DFT results

Within GGA-PBEsol, the V-Ru compound VRu2 (#71) is found to have an electronic DOS in a window of about ±0.2 eV centered on the Fermi energy of 1.377 states/eV per atom and a mean Fermi speed of 3.303 10⁵ m/s.
In3SbTe2 (Immm) was studied in GGA-PBEsol, where its electronic DOS in a window of about ±0.2 eV centered on the Fermi energy equals 0.290 states/eV per atom.
the zirconium titanium palladium silicide Zr2TiPdSi4 (#6) was studied in AM05, where its electronic DOS in a window of about ±0.2 eV centered on the Fermi energy equals 0.557 states/eV per atom.
VIr (P21/m) (on the lattice of NbIr) was studied in GGA-PBEsol, where its electronic DOS in a window of about ±0.2 eV centered on the Fermi energy equals 1.061 states/eV per atom, its mean Fermi speed equals 2.856 10⁵ m/s, its directionally averaged bare plasma frequency equals 4.206 eV and its ⟨ρλ⟩ (orientational average) equals 9.698 10⁻¹⁶ Ω m².